First-principles data

- ordered Sn0.75Ge0.25 (P-4m2, no. 115), -0.8% isotropic strain within the (001) plane: PET-OMAD-S (machine-learned potential) (remark: without LO-TO splitting) ω_max(Γ) 212 1/cm
- Ca2Mg4PBi3 (P3m1): PBEsol E_form -0.63 eV atom⁻¹
- ordered HgS0.5Te0.5 (P3m1, no. 156): Stillinger-Weber (force field) G_H 15.94 GPa, Young's modulus E in the Hill approximation 43.26 GPa, elastic stiffness c11 68.70 GPa, elastic stiffness c12 40.12 GPa, elastic stiffness c13 38.91 GPa, elastic stiffness c33 82.55 GPa
- O3TiY (P3m1, no. 156), pressure: 5 GPa: PBE unit cell dimension a 3.468 Å, cell length c 5.599 Å, D_calc 5.261 g/cm^3, mean nearest-neighbour (NN) spacing 2.117 Å
- InGaSb2 (Cm): MS2 (remark: doubtful: so small a gap may close between the k-points) calculated E_gap 0.02 eV [experiment: Ga0.5In0.5Sb (alloy, F-43m): band gap 0.34 eV]
- ordered In0.5Al0.5Sb (P-4m2, no. 115): revPBE direction-averaged hole mass m_h (harmonic mean) 0.094 mₑ
- AlBaCuH6 (F-43m, no. 216): PBE near-Fermi-level density of states (DOS, window half-width ≈ 0.2 eV) 0.076 states/eV per atom
- Al4As7In4Sb (Pm, no. 6), -0.5% isotropic strain within the (001) plane: MACE-MPA-0 (machine-learned potential) atomic volume 26.9 Å3/atom